{"compound": "clean alpha-Al2O3 (0001)", "system": "band of the Hf-Cl stretch of Cl bonded to Hf (mixed with the motion of the slab's own bonds; 2 modes per cell) at the reacting site after the step HfCl4 → HfCl3* + Cl*, 1.4 nm² cell", "method": "rev-vdW-DF2", "remark": "not checked against measurements; other bonds also changed, which the equation doesn't show; the product may have lower forms; less sure, as it couples to atoms that were held", "infrared intensity (per cell, field normal to the surface) [km/mol]": 13}
{"compound": "amorphous indium gallium zinc oxide with an atomic ratio of In:Ga:Zn = 4:1:1", "system": "Zn atom (bonded to 4 O at 1.97 to 2.10 Å), defect-free, quenched sample 6", "method": "LAK on r2SCAN geometries", "remark": "such values missed their lab check; a learned potential made the glass", "quadrupole coupling C_Q of ⁶⁷Zn [MHz]": 20.5}
{"compound": "reaction Rh(cod)(Cp)* → Rh(cyclo[CCHCHCHCH])(cod)* + H* on Rh(111) precovered with 7.6 O per nm²", "system": "1.57 nm² cell, cod: 1,5-cyclooctadiene", "method": "harmonic transition-state theory on optB88-vdW//rev-vdW-DF2", "remark": "the same calculation in rev-vdW-DF2 missed its lab check on clean surfaces' barriers; the layer rearranges into a higher form than its reference, and a lower one may exist; the layer has a lower arrangement that the search missed; the search may have missed a lower arrangement of the layer; may be too fast, as any rise to the separated fragments isn't counted", "log10 of the forward rate constant in s⁻¹ (200 °C)": 7.7, "log10 of the forward rate constant in s⁻¹ (300 °C)": 8.6, "log10 of the forward rate constant in s⁻¹ (400 °C)": 9.3}
{"compound": "hydroxylated (101) face of α-cristobalite SiO2 with 4.9 OH nm⁻² present as single silanols", "system": "band of the O-H stretch of weakly hydrogen-bonded OH bonded to Si (the lower in wavenumber of 2 such; one mode per cell) at the reacting site before the step O-H* + Si(nPr)Cl3 → O-SiCl3* + C3H8, 1.6 nm² cell", "method": "DFT-PBEsol", "remark": "such values missed their lab check in r2SCAN+rVV10", "harmonic wavenumber [cm-1]": 3493}
{"compound": "an O vacancy near the interface of HfO2/SiO2 on Si(001) (model 2)", "system": "1.1 Å into the amorphous HfO2 from interface 3, the second interface of SiO2 with HfO2, at a site bonded to 2 Hf + 1 Si", "method": "TASK", "remark": "one site in one model; shallow levels aren't counted; includes a wider rearrangement of the stack; a lower structure may be missing", "stable charge with the Fermi level at the VBM of Si [e]": 2, "stable charge with the Fermi level at the CBM of Si [e]": 0.00}
{"compound": "chromium disilicide (CrSi2)", "space_group": "P6_222", "system": "cleavage along the (0001) plane, C40 structure, cut between atomic planes 2.10 Å apart, with Cr and Si outermost on both sides", "method": "r2SCAN+rVV10 on r2SCAN geometries", "remark": "not checked against measurements", "relaxed work of separation (both faces together, in the 1×1 cell) [J/m²]": 4.15, "rigid work of separation (both faces together, unrelaxed) [J/m²]": 4.36, "peak traction (in rigid separation, estimated at r2SCAN's peak opening) [GPa]": 38.6}
{"compound": "wurtzite GaN with Mg on 12.5% of the cation sites and W on 4.17% of the cation sites", "system": "stress-free, one quasi-random Ga40Mg6W2N48 cell, single domain", "method": "DFT (LDA)", "remark": "not checked against measurements", "elastic constant C11 [GPa]": 321, "elastic constant C12 [GPa]": 131, "elastic constant C13 [GPa]": 101, "elastic constant C33 [GPa]": 327, "elastic constant C44 [GPa]": 84}
{"compound": "2H-WSe2:P (P63/mmc, [P] = 3.2×10²⁰ cm⁻³, 1% of Se sites)", "system": "bulk layered crystal, periodic array of neutral dopants, at the undoped r2SCAN+rVV10 lattice, no spin-orbit coupling", "method": "r2SCAN on r2SCAN+rVV10 geometries", "remark": "not checked against measurements; the sampled k-points may miss some valleys", "Fermi level below the valence band edge [eV]": 0.158, "Fermi level below the conduction band edge [eV]": 1.247}